Computed values

crystal & case & functional & remark & result \\
\hline
trimethyl(pyrrolidino)silane adsorbed on amorphous Al2O3 with 7.2 OH per nm² & associative (non-dissociative) adsorption at 0.90 nm⁻² & r2SCAN+rVV10 & one small patch, and a learned potential made the glass; the surface is metastable, as it has a lower form; a bond of the surface opens & shortest bond from adsorbate N to surface Al 2.11 Å; largest change in Si-N bond length on adsorption 0.100 Å; largest change in C-N bond length on adsorption 0.066 Å; largest change in Si-C bond length on adsorption -0.016 Å \\
NH3 adsorbed on bare Al(111) & coverage 0.91 per nm², intact & RPBE & - & shortest bond from adsorbate N to surface Al 2.16 Å \\
adsorbed NH2CH2CH2NH on Al/Ni-terminated NiAl(110) & - & rev-vdW-DF2 & - & shortest bond from adsorbate N to surface Al 1.94 Å; shortest bond from adsorbate N to surface Ni 2.08 Å; longest N-C bond length within the adsorbate 1.49 Å; C-C bond length within the adsorbate 1.53 Å \\
N(CH3)2 adsorbed on Al/Ir-terminated IrAl(110) & - & rev-vdW-DF2 & - & shortest bond from adsorbate N to surface Al 1.98 Å; shortest bond from adsorbate N to surface Ir 2.24 Å; longest C-H bond length within the adsorbate 1.11 Å; longest C-N bond length within the adsorbate 1.48 Å \\